With GW (G₀W₀@r2SCAN), we obtain for monoclinic PdTeO3 in P21/m a calculated band-gap energy of 1.77 eV. Calculations on trigonal Cd2BeTe3 in P3m1 with GW (G₀W₀@HSE06) yield a calculated band-gap energy of 2.31 eV. Calculations on monoclinic PdPtSe4 in C2/m (-1.5% isotropic strain within the (100) plane) with r2SCAN+D3(BJ)-ATM yield a calculated band-gap energy of 0.00 eV. With AM05, we obtain for orthorhombic Al4GeHfO10 in Amm2 (at 10 GPa) a calculated minimum vertical band gap of 4.469 eV. Calculations on ZrIn3 in I4/mmm (+1.2% biaxial strain in the (001) plane) with r²SCAN yield an average volume per atom of 22.7 Å3/atom. With PBEsol+DMFT, we obtain for rhombohedral SnNiF6 in R-3 (-3% uniaxial deformation along [0001], cell otherwise fixed) a largest persistent d-electron local moment in the paramagnet of 1.929 μB and a max. instantaneous d moment of 1.947 μB. Calculations on B3 beryllium sulphide (at 1.5 GPa) with GGA-PBEsol (remark: without LO-TO splitting) yield a highest optical phonon frequency at Γ of 589 cm⁻¹. With GGA-PBEsol, we obtain for tetragonal InCuNi2 in I-4m2 an elastic stiffness coefficient c13 of 148.0 GPa, an elastic stiffness coefficient c33 of 198.1 GPa, an elastic stiffness coefficient c44 of 76.53 GPa, a Drude plasma energy ħω_p averaged over directions of 5.573 eV, an in-plane Drude plasma frequency of 5.122 eV and a c-axis unscreened plasma energy of 6.380 eV. Calculations on In5SnSb3Te in P1 with r2SCANh yield a calculated band-gap energy of 0.39 eV. Calculations on tetragonal Cd3MgSe4 in P-42m (cell parameters taken from MnCd3Se4) with HSE yield a calculated band-gap energy of 1.99 eV. With sX-LDA, we obtain for trigonal Sn2Si in P-3m1 a calculated band-gap energy of 0.00 eV. With PET-OMat-S (machine-learned potential), we obtain for hexagonal Cu3Fe3Sb2As in P-6 (remark: not the ground state) an average volume per atom of 16.3 Å3/atom. With r²SCAN, we obtain for Zr2InC in R-3m a bulk resistivity × MFP, basal plane of 15.28 10⁻¹⁶ Ω m² and a (ρλ)_c of 59.75 10⁻¹⁶ Ω m². Calculations on triclinic Ba2Sb3AsBi2 in P1 with PET-OMat-S (machine-learned potential) yield a polycrystalline transverse sound velocity of 1.155 km s⁻¹ and a Debye temperature (elastic) of 116.2 K. With GGA-PBEsol, we obtain for tetragonal CuRuTi4 in P4/mmm a mean density of states in a window of roughly ±0.2 eV centred on E_F of 0.804 states/eV per atom, a shear modulus (VRH average) of 74.62 GPa, a Hill Young's modulus E_H of 192.6 GPa, an elastic stiffness coefficient c11 of 284.6 GPa, an elastic stiffness coefficient c12 of 88.71 GPa and an elastic stiffness coefficient c13 of 113.9 GPa. Calculations on tetragonal RuWNbTa in P4mm with r²SCAN yield a ρ(300 K) of 13.2 μΩ-cm. With r²SCAN, we obtain for Ti3MoAl4 in C2/m a λ_e-ph of 0.410 and an electronic MFP λ_e (T = 300 K) of 5.582 nm. With HSE, we obtain for tetragonal Ni2PtMo in I4/mmm a mean density of states in a window of roughly ±0.2 eV centred on E_F of 0.540 states/eV per atom and a Fermi velocity averaged over the Fermi surface of 5.024 10⁵ m/s. With HSE, we obtain for Ca2SiAl in Cmcm (remark: without LO-TO splitting) a highest optical phonon frequency at Γ of 341 cm⁻¹. With BEEF-vdW, we obtain for orthorhombic Au2CuAg in Pmm2 an average volume per atom of 17.2 Å3/atom. With r²SCAN, we obtain for rhombohedral Al2In2Sc3N7 in R-3m (+2% isotropic strain within the (0001) plane) a lowest ω_opt(Γ) (< 0 if imaginary) of 73.46 cm⁻¹. With GGA-PBEsol, we obtain for rhombohedral MgBaS2O8 in R-3 (+1.2% isotropic strain within the (10-10) plane) a static dielectric constant of 8.7. With GGA-PBEsol, we obtain for monoclinic Al4N3P in Pm (-1.5% isotropic strain within the (001) plane) (remark: without LO-TO splitting) a highest optical phonon frequency at Γ of 725 cm⁻¹. Experiment gives GaP0.5As0.5 (alloy, F-43m) a smallest direct gap of 2.04 eV (polycrystal, 1e+17 carriers per cm³, 300 K, electroreflectance). With HSE, we obtain for CuPt-ordered Ga2PAs in R3m (+0.5% isotropic strain within the (0001) plane) a calculated minimum vertical band gap of 1.827 eV. Calculations on rhombohedral Mg3CdS4 in R3m (at 0.5 GPa) with GGA-PBEsol yield an average volume per atom of 22.9 Å3/atom. Calculations on orthorhombic SnIrFeMn in Pmmm with GGA-PBEsol yield a bulk modulus K of 171 GPa. Calculations on orthorhombic Li5NBr2 in Immm ([010]–[100] shear strain: +3.38%) with HSE yield a lowest ω_opt(Γ) (< 0 if imaginary) of 76.15 cm⁻¹. With r²SCAN, we obtain for monoclinic AlLu3C2F4 in Cm (cell parameters taken from Lu3ScC2F4) an average nearest-neighbor distance of 2.178 Å and an average Al-site bond length (6 nearest neighbors) of 2.320 Å. Calculations on La3LuCu4O4 in I4mm with AM05 yield a mean density of states in a window of roughly ±0.4 eV centred on E_F of 0.221 states/eV per atom. With HSE06+D3, we obtain for hexagonal YFI2 in P63/mmc an average volume per atom of 28.7 Å3/atom. Calculations on tetragonal BiZrTi in I4/mmm with PET-OMAD-S (machine-learned potential) yield an average volume per atom of 21.7 Å3/atom. Calculations on TiCr2 in Fd-3m (-1.5% biaxial strain in the (001) plane) with MACE-MPA-0 (machine-learned potential) yield a strain energy of 2.704 meV atom⁻¹ and a mean in-plane stress (negative in compression) of -2.241 GPa.